Calculated properties

r2SCAN predicts that monoclinic Y2ZrSiO7 in No. 8 has a mean distance from the Zr site to its 4 nearest neighbours of 1.972 Å.

PBEsol predicts that monoclinic ZrSi5C5Sn in No. 8 has a mean distance from the Zr site to its 4 nearest neighbours of 2.609 Å.

PBEsol predicts that monoclinic ZrSi5N8 in No. 6 has a mean distance from the Zr site to its 4 nearest neighbours of 1.988 Å.